Computed values

Q: What does HSE06 hybrid DFT give for Ruddlesden-Popper Ba2PbO4 [I4/mmm]?
A: The magnetic moment per atom is 0.0 μ_B/atom.

Task: estimate the r2SCAN meta-GGA result for NaAg(CO$_{3}$)$_{2}$ [I4/mmm, no. 139].
Answer: mean atomic volume 20 A^3/atom

Q: What does r2SCAN meta-GGA give for U2ReC2 [I4/mmm] (no spin)?
A: The heat of formation is -0.2 eV/atom.

Q: What does a test of r2SCAN+U's magnetic order (no splitting calculated) give for the calcium cobalt aluminum oxide Ca$_{2}$CoAlO$_{5}$ [P1, no. 1]?
A: The HSE06-calculated average altermagnetic (AM) splitting of opposite-spin bands is 0.000 eV.

Task: estimate the r2SCAN+rVV10 result for Cd$_{2}$GeSe$_{4}$ [I-42m, no. 121].
Answer: magnetic moment per atom 0.0 μ_B/atom

Task: estimate the r2SCAN+U result for the cobalt iron fluoride CoFeF$_{6}$ [P-1, no. 2].
Answer: mass per unit volume 3.85 g/cm3 and energy relative to competing phases 2 meV atom⁻¹

Q: What does r2SCAN+rVV10 give for BOF [P4$_{2}$/m, no. 84]?
A: The mass per unit volume is 2.91 g/cm3, the energy relative to competing phases is 23 meV atom⁻¹ and the atomisation energy per atom is 6.10 eV/atom.

Task: estimate the r2SCAN+rVV10 result for tetragonal CsAgCl$_{2}$.
Answer: incompressibility 22 GPa, shear modulus 6 GPa and Young's modulus of elasticity 16 GPa